| Crystal | Space group | System | Method | Remark | Surface energy [J/m²] |
|---|---|---|---|---|---|
| Co1 Fe1 Ni1 Pt1(110) | P4mm, No. 99 | 7.3 Å film | DFT (LDA) | doubtful | 2.66 |